First-principles data

At the r2SCAN level, hexagonal Ga2O5Zn2 [P6_3/mmc] shows a bulk modulus of 184 GPa.